ScB$_{3}$O$_{6}$ in C2; PBEsol (remark: doubtful); electron band mass: 2.67 mₑ
W$_{4}$Se$_{7}$Te in P3m1, (0001)-plane biaxial strain: +2%; GFN1-xTB (tight binding); electron band mass: 0.71 mₑ
SnSi$_{5}$C$_{6}$ in P3m1; r²SCAN; electron band mass: 0.42 mₑ
MgZnSe2 in R3m; PBEsol+D3(BJ); electron band mass: 0.12 mₑ
GeSi$_{2}$N$_{4}$ in Cc, +2% biaxial strain parallel to (001), zero out-of-plane strain; GFN1-xTB (tight binding); electron band mass: 0.62 mₑ
Mg$_{2}$ScGa$_{3}$O$_{8}$ in Cm, (001)-plane biaxial strain: +0.75%; PBE; electron band mass: 0.30 mₑ
Hf$_{3}$SnO$_{8}$ in P$\bar{4}$m2; r²SCAN; electron band mass: 0.47 mₑ
ScTaO4 in P21/c; r²SCAN; electron band mass: 0.68 mₑ
Al$_{3}$PAsSb in P3m1, under an applied pressure of 2 GPa; PBE; electron band mass: 0.34 mₑ
chalcopyrite AgInS2 in I-42d, -2% biaxial strain in the (110) plane; PBEsol (remark: doubtful: the gap is so narrow that the bands may be inverted); electron band mass: 0.06 mₑ
In$_{2}$GaAlO$_{6}$ in P$\bar{6}$m2; PBEsol; electron band mass: 0.23 mₑ
proustite (silver thioarsenite); MS2; electron band mass: 0.46 mₑ
scandium aluminate in R3c; PBEsol (remark: doubtful); electron band mass: 2.74 mₑ
niobium dioxyfluoride in Amm2; PBEsol (remark: doubtful); electron band mass: 0.46 mₑ
SnSi$_{3}$O$_{8}$ in C2; PBE; electron band mass: 0.80 mₑ
Fe$_{2}$Se$_{3}$O$_{9}$ in P6$_{3}$/m, +3% uniaxial deformation along [0001], cell otherwise fixed; r²SCAN (remark: not the ground state); electron band mass: 1.91 mₑ
Ba$_{2}$ZrTiO$_{6}$ in Amm2, (001)-plane biaxial strain: +3%; PBE; electron band mass: 1.47 mₑ
PbLaScO$_{4}$ in I4mm, +3% uniaxial deformation along [001], cell otherwise fixed; PBEsol; electron band mass: 0.44 mₑ
Pb2SO5 in C2/m; r²SCAN; electron band mass: 0.59 mₑ
Y$_{2}$ScInN$_{4}$ in R3m; PBEsol; electron band mass: 0.36 mₑ
GeSb$_{2}$S$_{2}$Te$_{2}$, 2D sheet, strained -1.6% along both in-plane axes; LDA; electron band mass: 0.30 mₑ
molysite (iron(III) chloride) in R$\bar{3}$; r²SCAN+rVV10 (remark: doubtful); electron band mass: 4.05 mₑ
RbNaH$_{2}$ in P4/mmm; TPSS; electron band mass: 0.51 mₑ
GeSiAs$_{2}$O in Cc, (100)-plane biaxial strain: -2.4%; PBEsol; electron band mass: 0.31 mₑ
ZrSiC$_{2}$ in P3m1; r²SCAN+D3(BJ)-ATM; electron band mass: 0.75 mₑ
ScIn$_{2}$AlO$_{6}$ in R3, +2% axial strain in the [0001] direction; PBEsol; electron band mass: 0.32 mₑ
Mg$_{2}$CdZnS$_{4}$ in P4mm; RPBE+D3+U; electron band mass: 0.32 mₑ
Sc2GaAlO6 in R3; r²SCAN (remark: doubtful); electron band mass: 0.79 mₑ
PbSc$_{2}$ZrO$_{6}$ in R32, under an applied pressure of 8 GPa; PBEsol; electron band mass: 0.70 mₑ
SnPtS$_{4}$ in P2/m, in the TiPtS$_{4}$ lattice; r²SCAN+D3(BJ); electron band mass: 0.62 mₑ
SiWO$_{5}$ in Pm, (001)-plane biaxial strain: +1.5%; PBE (remark: doubtful); electron band mass: 1.68 mₑ
AgBiCl$_{4}$, 2D sheet; PBE; electron band mass: 0.55 mₑ